We ran CCSD(T)//ωB97X-D3(BJ) on the gas-phase dissociative electron attachment e⁻ + GeMeI → GeI⁻ + CH3 (remark: not checked against measurements) and found that its thermodynamic threshold (T = 0 K) is 1.09 eV.
When the gas-phase dissociative ionization e⁻ + Ru(acac)2(CO)2 → Ru(acac)(CO)2 + acac⁺ (rearranged) + 2 e⁻ (acac: acetylacetonato) is calculated with ωB97M-V//ωB97X-D3(BJ) (remark: not checked against measurements), the thermodynamic threshold (T = 0 K) is 11.48 eV.
When the gas-phase dissociative electron attachment e⁻ + AlMe(OEt) → Al(OEt) + CH3⁻ is calculated with ωB97M-V//ωB97X-D3(BJ) (remark: not checked against measurements), the thermodynamic threshold (T = 0 K) is 1.19 eV.
We ran B2GP-PLYP-D3(BJ)//ωB97X-D3(BJ) on gas-phase Pd(OAc)⁺ production via e⁻ + Pd(OAc)2 → Pd(OAc)⁺ + OAc + 2e⁻ (remark: not checked against measurements) and found that its thermodynamic threshold (T = 0 K) is 11.95 eV.
When dissociative electron capture by gaseous CH2CN to give CH2C⁻ and atomic nitrogen (parent molecule: cyanomethyl radical) is calculated with PBE0-D3(BJ)//ωB97X-D3(BJ) (remark: not checked against measurements), the thermodynamic threshold (T = 0 K) is 6.04 eV.
When the gas-phase ion-pair formation e⁻ + MoO2(NH2)2 → MoO(NH2)2⁺ + O⁻ + e⁻ is calculated with B2GP-PLYP-D3(BJ)//ωB97X-D3(BJ) (remark: not checked against measurements), the thermodynamic threshold (T = 0 K) is 12.47 eV.
We ran PBE0-D3(BJ)//ωB97X-D3(BJ) on dissociative electron capture by gaseous WF4Cl2 to give WF3Cl2⁻ and atomic fluorine (remark: not checked against measurements) and found that its thermodynamic threshold (T = 0 K) is 1.44 eV.
When the gas-phase dissociative ionization e⁻ + Nb(NtBu)Cl3 → NbCl3⁺ + NtBu + 2 e⁻ is calculated with B2GP-PLYP-D3(BJ)//ωB97X-D3(BJ) (remark: not checked against measurements), the thermodynamic threshold (T = 0 K) is 14.04 eV.
We ran ωB97M-V//ωB97X-D3(BJ) on the gas-phase dissociative electron attachment e⁻ + W(CO)5(CNMe) → W(CO)5⁻ + CNMe (CNMe: methyl isocyanide) (remark: not checked against measurements) and found that its thermodynamic threshold (T = 0 K) is 0.04 eV.
We ran B2GP-PLYP-D3(BJ)//ωB97X-D3(BJ) on the electron-induced dipolar dissociation of gaseous MoFCl5 into Cl⁻ and MoFCl4⁺ (remark: not checked against measurements) and found that its thermodynamic threshold (T = 0 K) is 7.14 eV.
When the gas-phase DEA channel Ge(SH) + e⁻ → Ge⁻ + SH is calculated with PBE0-D3(BJ)//ωB97X-D3(BJ) (remark: not checked against measurements), the thermodynamic threshold (T = 0 K) is 2.07 eV.
We ran r2SCAN-D4//ωB97X-D3(BJ) on the gas-phase dissociative ionization e⁻ + Ti(OEt) → Ti⁺ + OEt + 2 e⁻ (remark: not checked against measurements; a ground state's spin is unsure; a structure keeps a stray imaginary mode) and found that its thermodynamic threshold (T = 0 K) is 10.62 eV.
When the dissociative attachment process e + P2H4 → PH2 + PH2⁻ in the gas phase (parent molecule: diphosphane) is calculated with PBE0-D3(BJ)//ωB97X-D3(BJ) (remark: not checked against measurements), the thermodynamic threshold (T = 0 K) is 1.27 eV.
When the gas-phase electron-impact dissociative ionization TaF5(AsH3) + e⁻ → F⁺ + TaF4(AsH3) + 2e⁻ is calculated with r2SCAN-D4//ωB97X-D3(BJ) (remark: not checked against measurements), the thermodynamic threshold (T = 0 K) is 23.79 eV.
We ran B2GP-PLYP-D3(BJ)//ωB97X-D3(BJ) on the gas-phase dissociative electron attachment e⁻ + NHSiMe3 → (CH3)2SiNH + CH3⁻ (parent molecule: trimethylsilylaminyl radical) (remark: not checked against measurements) and found that its thermodynamic threshold (T = 0 K) is 1.75 eV.
When the gas-phase dissociative electron attachment e⁻ + Si(vinyl)F3 → Si(vinyl)F2 + F⁻ is calculated with PBE0-D3(BJ)//ωB97X-D3(BJ) (remark: not checked against measurements), the thermodynamic threshold (T = 0 K) is 3.52 eV.